DFT results

Compound  Symmetry  Case  Functional  Remark  out-of-plane strain normal to (0001) [%]
CaHOF  R3m  +1.6% biaxial strain in the (0001) plane  r²SCAN  -  -1.015
Ga$_{5}$N$_{2}$As$_{2}$Sb  R3m  (0001) plane strained biaxially by +1%  r²SCAN  -  -0.422
TiAs$_{2}$S$_{6}$  R3  (0001) plane strained biaxially by +0.75%  HSE06+D3  -  -0.043
Al$_{6}$PAs$_{2}$Sb$_{3}$  P3m1  (0001) plane strained biaxially by +1.5%  r²SCAN  -  -0.627
Te$_{2}$Se  R3m  (0001) plane strained biaxially by -3%  r²SCAN+D3(BJ)  -  2.268
Pb4CdSTe4  R-3m  +0.8% biaxial strain in the (0001) plane  HSE  -  -0.841
Sn2HfSiO6  R3  -3% biaxial strain in the (0001) plane  r²SCAN+rVV10  doubtful  2.800
Zn$_{2}$Cd$_{4}$SeTe$_{5}$  P3m1  (0001) plane strained biaxially by +1.5%  HSE  -  -1.039
VCoGe  P6$_{3}$/mmc  (0001) plane strained biaxially by -0.8%  r²SCAN  -  0.721
Nb3MoS8  R3m  +1.5% biaxial strain in the (0001) plane  rVV10  -  -0.783
In2Ga2As3Sb  P3m1  -0.5% biaxial strain in the (0001) plane  r²SCAN  -  0.213
RuLaBa2O6  R-3, no. 148  under biaxial strain of -0.75% in the (0001) plane  HSE  not the ground state  0.935
TiMo$_{2}$Se$_{6}$  P3m1  (0001) plane strained biaxially by -1%  r²SCAN+D3(BJ)  -  0.556
GaAl$_{3}$P$_{2}$Bi$_{2}$  R3m  (0001) plane strained biaxially by -0.75%  r²SCAN  -  0.330
Cd$_{3}$ZnS$_{3}$Te  P3m1  (0001) plane strained biaxially by +1.5%  r²SCAN  -  -1.190
MoIr$_{3}$  P6$_{3}$/mmc  (0001) plane strained biaxially by +0.75%  r²SCAN  -  -0.472